Ti2ZnSn (P4/mmm), point defect Sb_{Sn}, 1/8 substitution / DFT (PBEsol) / substitution energy E_sub -0.03 eV